Computed values

hafnium zirconium oxide (HfZr3O8) in Immm, orthorhombic by PBE → hole mass (harmonic mean over directions) 2.041 m_e